Crystal & Symmetry & Method & ω$_{p}$ [eV] & rms Fermi velocity ⟨v_F²⟩^(1/2) [×10⁵ m/s] & ρλ [×10⁻¹⁶ Ω m²] & Lowest free-carrier plasma energy [eV] & max. plasma freq. [eV] & ρ × λ (best axis) [×10⁻¹⁶ Ω m²] \\
\hline
BiMnO$_{6}$Rh & P4$_{2}$nm, tetragonal & r2SCAN+U & 1.14 & 1.04 & 52.5 & 0.70 & 1.31 & 41.9 \\
SrRuIrP2 & I-4m2 & DFT (r2SCAN) & 3.57 & 5.55 & 23.0 & 2.12 & 4.11 & 17.9 \\